Computed values

Q: What does PBEsol on HSE06 geometries give for the complex formed by a nitrogen interstitial and a manganese substitutional on gallium in GaN (charge -1, spin 2, about Cs symmetry, nucleus: Ga with 5 N at 1.93 to 2.03 Å, 3.16 Å from the atom with the most spin) (remark: the isotropic part lacks core polarization)?
A: The isotropic ⁶⁹Ga hyperfine coupling a is 22.7 MHz and the axial ⁶⁹Ga hyperfine coupling b (A∥ = a + 2b) is 1.42 MHz.